Simulation summary

Formula & Symmetry & System & Method & Formation enthalpy [eV atom⁻¹] \\
\hline
BaFe$_{2}$Se$_{4}$ & Cccm & - & r2SCAN meta-GGA & -1.0 \\
Be$_{2}$GaO$_{4}$H & P-3m1 & spin polarization neglected & r2SCAN+rVV10 & -2.3 \\
Ga$_{3}$Al & Cm & - & r2SCAN meta-GGA & 0.0 \\
CoV$_{2}$O$_{5}$F$_{2}$ & C2/c & - & r2SCAN+U & -2.2 \\
NaInTe2 & I-42d & - & DFT (PBE) & -0.6 \\
Sm$_{2}$AgIn$_{3}$ & P3m1 & - & r2SCAN meta-GGA & -0.6 \\
RaWO$_{4}$ & P4/nbm & spin polarization neglected & r2SCAN meta-GGA & -2.8 \\
Na$_{3}$Fe$_{2}$SbO$_{6}$ & C2/m & - & r2SCAN+U & -1.8 \\
K$_{2}$Lu$_{5}$Au$_{3}$O$_{10}$ & R3m & - & r2SCAN+rVV10 & -2.7 \\
Ca2C6S & R-3m & - & r2SCAN+rVV10 & -0.6 \\
Sc$_{4}$Sn$_{3}$S$_{12}$ & P2/m & - & r2SCAN meta-GGA & -1.3 \\
Ca$_{5}$Mn$_{4}$O$_{10}$ & P-1 & - & r2SCAN+U & -2.6 \\